Calculated properties

* W2ReS6 [#8], 2D form, 2 layers: PBE+D3(BJ) energy of cleavage 0.6 J m⁻²
* bulk Janus 3R-MoSSe, 2D form, 1 layer: optB86b-vdW (remark: doubtful) CBM depth below vacuum 4.5 eV
* MgZnO2 [#166], phosphorus on the oxygen site (PO) (next to 3 Mg and 3 Zn), 1 in 16: BLYP (remark: doubtful) net spin magnetic moment per cell 0.343 μ_B, highest spin moment of any atom 0.082 μ_B
* Pt2SSe3 [P-3m1]: PBE+D3(BJ) unit-cell edge length a 3.724 angstrom, c lattice constant 19.11 angstrom
* (0001)-oriented A-type yttrium oxide surface [#164], 11.8 Å film: revPBE (remark: doubtful: it includes the strain energy of another functional's geometry) γ_surf 0.5 J m⁻² [experimental value: Y2O3 (cubic, Ia-3): mean surface energy 1.66 J/m² (surface enthalpy)]
* aluminum antimonide (AlSb) [#216], (110) surface plane, 10.9 Å film: PET-OMAD-S+D3(BJ) (machine-learned potential) γ_surf 0.9 J m⁻²
* NbWGeSi3 [#38], neutral germanium-on-tungsten antisite defect (GeW), 36-atom cell, from the pure elements: PET-OMAD-S (machine-learned potential) formation enthalpy 3.5 eV
* (11-20)-oriented GaAl2SbAs2 surface [#156], 4.2 Å film: rev-vdW-DF2 calculated min. direct gap 1.751 eV
* (11-20)-oriented PdTeSe surface [#156], 5.9 Å film: GGA-PBE E_vac − EF 5.0 eV
* (001)-oriented Ta3Nb2 surface [#12], 5.1 Å film: r2SCAN+rVV10 E_vac − EF 3.9 eV
* TaWMoN3 [#146], niobium on the molybdenum site (NbMo), 1 in 4: GGA-PBEsol N(E) within ~0.4 eV of EF 0.433 states/eV per atom
* GeBi2Te4, 2D form, under +1% of biaxial strain in its plane: GGA-PBE (remark: doubtful) ionization potential (IP) 5.2 eV
* (11-20)-oriented Al3P2As surface [#156], 9.8 Å film: DFT-LDA ionization potential (IP) 5.7 eV
* CrMnP2S6 [#5], 2D form, 1 layer: DFT-LDA N(E) within ~0.2 eV of EF 0.267 states/eV per atom, spin polarization P close to the Fermi level -42.62 %, highest spin moment of any atom 4.270 μ_B
* WMoSe2Te2 [P-6m2], Sb substituting for Mo, 1 in 4: DFT-LDA (remark: doubtful: it includes the strain energy of another functional's geometry) substitution energy E_sub 3.0 eV
* CdZnCl4 [#12], 2D form, 1 layer: MACE-MPA-0+D3(BJ) (machine-learned potential) E_form -1.2 eV/atom